Compound, Symmetry, Method, Result
PdAg4Au4, I4/mmm, DFT-r2SCAN, shear modulus 35.1 GPa; Young's modulus 96.7 GPa; Poisson ratio 0.38; density 14.4 g/cm³; hydrostatic bulk modulus 134 GPa; universal anisotropy index 1.1
KCuTeBr6, C2, r2SCAN+rVV10, electron density of states mass 4.2 m_e; effective density of conduction states at 300 K 2.1e+20 per cm³; distance to the next conduction band 0.12 eV; hole mass 7.6 m_e; hole density of states mass 9.0 m_e; effective density of valence states at 300 K 6.8e+20 per cm³
HfRu3B, Pm-3m, DFT-r2SCAN, calculated band gap with spin-orbit coupling 0.00 eV
K2CaZn2O4, C2/m, DFT-r2SCAN, distance to the next valence band 0.00 eV
AuAlTe2, P42/m, r2SCAN+rVV10, hole mass (in the ab plane) 1.0 m_e; hole mass (along c) 0.36 m_e
CaAuGa2Al, Imm2, DFT-r2SCAN, interband ε2 (3 eV) 17; interband ε2 (5 eV) 5.2
C11H16NO5P, P21, r2SCAN+rVV10 shifted to the HSE06 gap, onset of direct absorption at 1 per μm 5.44 eV; calculated onset above band gap 0.27 eV; onset of direct absorption at 10 per μm 5.52 eV; direct absorption at 589 nm 0.00 per μm; efficiency of an ideal solar cell 0.5 μm thick by direct absorption 0.0 %
Sc6Zr2Ti, P42/mnm, DFT-r2SCAN, net moment 0.00 μB/atom
MnFeTi2O6, P1, r2SCAN+U, electron mass (at 26° from the normal to the ac plane) 3.8 m_e; electron mass (at 44° from b) 6.4 m_e; electron mass (at 25° from c) 9.2 m_e
Pd2Ag2Zn, I4/mmm, DFT-r2SCAN, plasma frequency 6.92 eV; rms Fermi velocity 10.9 ×10⁵ m/s; resistivity times mean free path 11.6 ×10⁻¹⁶ Ω m²; lowest plasma frequency 6.84 eV; highest plasma frequency 7.09 eV; resistivity times mean free path along best axis 11.4 ×10⁻¹⁶ Ω m²
Ba2NiRuO6, Fm-3m, r2SCAN+U, highest NQR line (O) 1.43 MHz
Y2AuZn3Ga4, P-4m2, DFT-r2SCAN, shear modulus 41.4 GPa; Young's modulus 108 GPa; Poisson ratio 0.30; density 7.72 g/cm³; hydrostatic bulk modulus 91.1 GPa; universal anisotropy index 0.18